1. zinc-blende Ge0.5Si0.5, substitutional rhodium on the germanium site: HSE distance from the Rh atom to its nearest neighbour, Si (charge 0) 2.30 Å, displacement of the Rh atom from the lattice site (charge 0) 0.11 Å, distance from the Rh atom to its nearest neighbour, Si (charge -1) 2.26 Å, displacement of the Rh atom from the lattice site (charge -1) 0.30 Å